Computed values

r2SCAN+rVV10 predicts that ordered InSe₀.₂₅S₀.₇₅ in R3m, No. 160 has a maximum acousto-optic figure of merit M2 for longitudinal waves of 1006.1 10⁻¹⁵ s³/kg, a maximum Brillouin figure of merit n⁷p²/(ρv) of 1816.4 10⁻⁹ m² s/kg, a pressure coefficient of the mean refractive index of 65.73 10⁻³ per GPa and a maximum stress-optic coefficient of 113.33 per TPa.